First-principles data

According to r2SCAN, Sc4Sb2AsS in P2/m has a quadrupole coupling size (S) of 1.90 MHz and a highest NQR line (S) of 1.07 MHz. According to r2SCAN, LiCaP in Pnma, #62 has a quadrupole coupling size (Ca) of 1.68 MHz, a highest NQR line (Ca) of 0.359 MHz, a field gradient Vzz (P) of 1.74 ×10²¹ V/m² and a field gradient's asymmetry (P) of 0.04. At the r2SCAN level, Cs2NaAu3(CN)6 in P63/mmc shows a quadrupole coupling size (N) of 3.89 MHz and a highest NQR line (N) of 3.05 MHz. At the r2SCAN level, LaInTeO6 in P312, #149 shows a quadrupole coupling size (In) of 127 MHz, a highest NQR line (In) of 21.2 MHz, a field gradient Vzz (Te) of 1.87 ×10²¹ V/m², a field gradient's asymmetry (Te) of 0.00, a field gradient Vzz (O) of 10.2 ×10²¹ V/m² and a field gradient's asymmetry (O) of 0.62. According to r²SCAN+rVV10, Ca3BiSb in Pmmn has a quadrupole coupling size (Sb) of 53.7 MHz and a highest NQR line (Sb) of 16.1 MHz. According to r2SCAN, LiPtIO6 in P-31c, #163 has a quadrupole coupling size (I) of 138 MHz, a highest NQR line (I) of 41.5 MHz, a field gradient Vzz (O) of -15.9 ×10²¹ V/m², a field gradient's asymmetry (O) of 0.62, a quadrupole coupling size (O) of 9.82 MHz and a highest NQR line (O) of 2.77 MHz. According to r²SCAN+rVV10, aluminium oxychloride in Pca2_1, #29 has a quadrupole coupling size (O) of 3.52 MHz, a highest NQR line (O) of 1.05 MHz, a field gradient Vzz (Cl) of 12.1 ×10²¹ V/m², a field gradient's asymmetry (Cl) of 0.18, a quadrupole coupling size (Cl) of 23.9 MHz and a highest NQR line (Cl) of 12.0 MHz. According to r2SCAN, LaScNi4Ga2 in P-6m2, #187 has a quadrupole coupling size (Sc) of 10.8 MHz, a highest NQR line (Sc) of 2.32 MHz, a field gradient Vzz (Ga) of 11.6 ×10²¹ V/m², a field gradient's asymmetry (Ga) of 0.00, a quadrupole coupling size (Ga) of 47.8 MHz and a highest NQR line (Ga) of 23.9 MHz. At the r²SCAN+U level, CuCoF5 in Immm shows a quadrupole coupling size (Co) of 19.9 MHz and a highest NQR line (Co) of 4.06 MHz. According to r2SCAN, La6InSb in P4/mmm has a quadrupole coupling size (Sb) of 20.1 MHz and a highest NQR line (Sb) of 6.02 MHz. According to r²SCAN+rVV10, C17H13BF2N2O in P-1, #2 has a quadrupole coupling size (O) of 8.45 MHz and a highest NQR line (O) of 2.52 MHz. At the r²SCAN+rVV10 level, In2TaNb2S6 in R32 shows a quadrupole coupling size (Ta) of 839 MHz, a highest NQR line (Ta) of 180 MHz, a field gradient Vzz (Nb) of -2.50 ×10²¹ V/m², a field gradient's asymmetry (Nb) of 0.00, a quadrupole coupling size (Nb) of 19.3 MHz and a highest NQR line (Nb) of 3.22 MHz.